Compound & Symmetry & Case & Theory & Result & experimental value \\
\hline
tetragonal Ni₆CuAl & P4/mmm, no. 123 & - & r2SCAN & total magnetic moment per atom 0.32 Bohr magnetons per atom & - \\
monoclinic GaIn₂BP₄ & Cm, no. 8 & P = 4 GPa & PBE & a-axis length 14.31 angstrom; lattice constant b 3.789 angstrom; c-axis lattice parameter 6.572 angstrom; density 4.520 g/cm³; average nearest-neighbour interatomic distance 2.208 angstrom; avg. 1NN shell distance (P site) 2.301 angstrom & - \\
trigonal ordered Mg₂Ge₀.₅Si₀.₅O₄ & P3m1, no. 156 & +3% equibiaxial strain in (0001) & HSE06@PBE & theoretical Eg 5.38 eV & - \\
SnSi2O6 & C222 & +4.5% biaxial strain in the (001) plane & PBEsol & volume 16.7 Å³/atom & - \\
Li2P3 & C2/m & at 1.5 GPa & HSE06 & theoretical Eg 1.46 eV & - \\
monoclinic SnTiSe₃Te & P2₁/m, no. 11 & - & rev-vdW-DF2 & density of states N(E) averaged over approximately EF ± 0.4 eV 0.453 states/eV per atom & - \\
hexagonal MnTe & P6₃/mmc, no. 194 & P = 6 GPa & HSEsol & largest local spin magnetic moment μ_spin 4.099 Bohr magnetons & MnTe (NiAs type, P63/mmc) at ambient pressure: ordered moment = 5 μB (for Mn) \\
monoclinic CdSnO₃ & Cm, no. 8 & - & PBEsol & volume 12.5 Å³/atom & - \\